formula; space group; functional; result
GaSb incorporating 40% AlSb and 10^18.9 zinc atoms per cm³, grown at 520 °C with anion share 0.5 under a hydrogen pressure of 10^−3 bar and subsequently heat-treated at 350 °C; -; VASP (PBEsol); "log10 hole carrier concentration (cm-3) 18.90; log₁₀(compensating charge density/cm⁻³) 13.14; common logarithm of the solubility per cubic centimeter 20.44; dopant chemical potential relative to saturation -0.490 eV"
KLaF4; P4/mmm; r2SCAN; calculated energy gap 7.16 eV